Calculated properties

compound, case, functional, center-to-ligand Te-C separation [Å], Te–Cl separation [Å], C–Te–Cl valence angle [deg]
gaseous TePhCl⁻, "doublet, anion of: chloro(phenyl)tellurium", ωB97X-D3(BJ), 2.102, 2.888, 92